Calculated properties

According to HSE06//r2SCAN+rVV10, initially clean β-Si3N4(10-10) with 0.8 N/nm² replaced by Br (3 Br per N) (1.32 nm² surface cell) (remark: a rebuilt layer, which a real surface needn't reach) has a valence-band maximum (VBM) of the upper half-slab on the absolute vacuum scale of -6.92 eV and a lowest unoccupied state in the upper half of the slab, referenced to the vacuum level of -2.60 eV.